Calculated properties

Task: estimate the strained cells' levels (r2SCAN, without spin-orbit coupling) result for Ba3BiN (space group P63/mmc).
Answer: valence-band deformation potential 1.6 eV

Task: estimate the strained cells' levels (r2SCAN, without spin-orbit coupling) result for LiZn2GaS4 (space group I-42m, #121).
Answer: valence-band deformation potential 1.2 eV

Task: estimate the strained cells' levels (r2SCAN, without spin-orbit coupling) result for CsYZnTe3 (space group Cmcm, #63).
Answer: valence-band deformation potential 2.2 eV

Task: estimate the strained cells' levels (r2SCAN, without spin-orbit coupling) result for HgCd4Te5 (space group R3m, #160) (temperature: 600, bands: hse06, carriers: holes, doping: 19).
Answer: valence-band deformation potential 2.3 eV